Computed values

the Y13Gd3O24 (110) surface [C2] (O termination above YO, from the bulk band edges) was studied in DFT-HSE06, where its E_vac − E_CBM equals 0.37 eV.

Within DFT-r2SCAN, the (10-12) surface of CuAuGa2O4 [P-6m2] (ending in half a plane of O over AuO, from the bulk band edges) is found to have an E_vac − E_CBM of 5.15 eV.

Within DFT-HSE06, the InYSr2S5 (010) surface [Cmc2_1] (S termination above In, from the bulk band edges) is found to have an E_vac − E_CBM of 3.94 eV.

The (100) facet of RbCdBr3 (rubidium cadmium bromide) [Pnma] (Br termination above Rb, from the bulk band edges) was studied in DFT-HSE06, where its E_vac − E_CBM equals 3.27 eV.